1. IrH(PF3)4 adsorbed on Ir(111) already carrying 3.7 N adatoms per square nanometre, 1.61 nm² surface supercell: optB88-vdW//rev-vdW-DF2 (remark: the same calculation in rev-vdW-DF2 missed its lab check on clean surfaces; an adsorbed state may be short-lived) chemisorption or physisorption energy (negative if bound) -0.93 eV, shift in adsorption energy vs. the clean surface (positive if weaker) -0.05 eV
2. TaF4* on Al-terminated Al3Ta(110) precovered by C2H5* at 2.9 nm⁻², 1.4 nm² surface supercell: r2SCAN+rVV10//rev-vdW-DF2 (remark: the same calculation in rev-vdW-DF2 missed its lab check on clean surfaces) chemisorption or physisorption energy (negative if bound) -3.40 eV, shift in adsorption energy vs. the clean surface (positive if weaker) -0.09 eV
3. CF adsorbed on a bare anatase TiO2(101) slab, associative (non-dissociative) adsorption at 0.86 nm⁻²: r2SCAN+rVV10 (remark: not checked against measurements; a self-trapped state could be lower; the gap nearly closes, so it's sensitive to the cell and method; at best metastable, as a reacted form is lower in r2SCAN+rVV10; a bond of the surface opens) E_slab+ads − E_slab − E_ads,free -3.05 eV
4. TiBr4 on Al-terminated Al3Ti(110) with 7.1 Br atoms per nm² preadsorbed, 1.4 nm² surface supercell: rev-vdW-DF2 (remark: this method missed its lab check on clean surfaces; the surface itself rearranges; the layer has a lower arrangement that the search missed; may include a further rebuilding of the surface) chemisorption or physisorption energy (negative if bound) -0.44 eV
5. adsorbed N(CH3)3 on Al/Ru-terminated RuAl(110): r2SCAN+rVV10//rev-vdW-DF2 (remark: the same calculation in rev-vdW-DF2 missed its lab check; the slab's lower magnetic state isn't used) chemisorption or physisorption energy (negative if bound) -1.25 eV, formation energy w.r.t. CH4(g) + NH3(g) + H2(g) 1.71 eV
6. SiH3N(CH3)2 adsorbed on silicon-terminated PtSi(011) (lattice axes b < a < c) with a precoverage of 15.8 Si per nm², 1.58 nm² surface supercell: rev-vdW-DF2 (remark: this method missed its lab check on clean surfaces; the surface itself rearranges; the search may have missed a lower arrangement of the layer) chemisorption or physisorption energy (negative if bound) -1.02 eV, shift in adsorption energy vs. the clean surface (positive if weaker) 0.36 eV
7. Zn(C2H5)2/Ru(10-10) (clean surface), associative (non-dissociative) adsorption at 1.09 nm⁻²: r2SCAN+rVV10 (remark: this method missed its lab check; at best metastable, as a reacted form is lower in r2SCAN+rVV10) E_slab+ads − E_slab − E_ads,free -3.07 eV
8. CH4 adsorption on the bare tetragonal-phase SrTiO3(001) slab, TiO2 termination, associative (non-dissociative) adsorption at 0.83 nm⁻²: RPBE-D3//r2SCAN+rVV10 (remark: the real surface's reconstruction is left out) E_slab+ads − E_slab − E_ads,free -0.20 eV
9. RuCp2 adsorbed on AlN(0001), with OH on three in four of the top Al atoms and H2O on the rest, associative (non-dissociative) adsorption at 1.00 nm⁻²: HSE06-D3//r2SCAN+rVV10 (remark: not checked against measurements; the slab has an unscreened polarization field; the surface is metastable, as it has a lower form; a bond of the surface opens) E_slab+ads − E_slab − E_ads,free -0.61 eV
10. AlH(CH3)2 adsorbed on Al-terminated Ni2Al3(10-11): RPBE//rev-vdW-DF2 (remark: the same calculation in rev-vdW-DF2 missed its lab check) chemisorption or physisorption energy (negative if bound) -1.33 eV, reaction energy of formation from solid aluminum, gaseous CH4 and gaseous H2 0.48 eV
11. H2O2 adsorbed on fluorinated bixbyite Y2O3(111), with 3.1 bridging F per nm², coverage 0.52 per nm², intact: RPBE-D3//r2SCAN+rVV10 (remark: not checked against measurements; at best metastable, as a reacted form is lower in r2SCAN+rVV10) E_slab+ads − E_slab − E_ads,free -1.13 eV
12. RhCl(CO)2 adsorbed on Si-terminated MnP-type RhSi(011) (axes b < a < c) precovered with 3.8 N(CH3)2 per nm², 1.58 nm² surface supercell: r2SCAN+rVV10//rev-vdW-DF2 (remark: the same calculation in rev-vdW-DF2 missed its lab check on clean surfaces) chemisorption or physisorption energy (negative if bound) -3.73 eV